[GGA-PBEsol] YGa₄N₅ (R3̄m, no. 166) (remark: doubtful): hole effective mass mh* harmonically averaged over directions = 0.933 m0
[r²SCAN+D4] calcite CaCO₃: hole effective mass mh* harmonically averaged over directions = 2.643 m0
[r²SCAN] GeSi₂O₆ (C222, no. 21) (remark: doubtful): hole effective mass mh* harmonically averaged over directions = 3.008 m0
[GGA-PBE] Ba₂NF (P3̄m1, no. 164): hole effective mass mh* harmonically averaged over directions = 2.342 m0
[GGA-PBE] HfZrSn₄S₁₂, atomically thin sheet, uniaxial ε = +2% along the shortest lattice translation: hole effective mass mh* harmonically averaged over directions = 0.419 m0, total energy per atom referenced to zero strain = 3.007 meV/atom, 2D uniaxial stress σ (positive in tension) = 1.291 N/m
[LDA] CdI2-type MgI₂, +1% isotropic strain within the (0001) plane: hole effective mass mh* harmonically averaged over directions = 0.499 m0, total energy per atom referenced to zero strain = 1.221 meV/atom, avg. in-plane stress (+ = tension) = 0.603 GPa
[GGA-PBEsol] ZrO2 (Pca21): hole effective mass mh* harmonically averaged over directions = 1.921 m0
[RPBE] Sc₂Ge₂Se₅ (P3̄m1, no. 164): hole effective mass mh* harmonically averaged over directions = 0.610 m0